First-principles data

| crystal | space group | system | functional | remark | work function Φ [eV] |
|---|---|---|---|---|---|
| tetragonal BaAu2AgGa(100) slab | I-4m2, #119 | thickness t = 8.9 Å | hybrid DFT (HSE06) | - | 3.4 |
| Pt3AgCu8 | - | (001) slab, ~13 Å thick ({111} of the parent cubic lattice), outermost Cu replaced by Co | HISS | doubtful: the cells may differ in a second way, such as a distortion that only some of them made, so their differences needn't come from the stated change | 4.8 |
| CoPtSe4 | - | point defect Al(Co) in a sheet, substitution level 1/6 | BEEF-vdW | - | 5.8 |
| monoclinic PtAuAg2(010) slab | C2/m, #12 | thickness t = 8.5 Å | DFT (PBEsol) | - | 4.8 |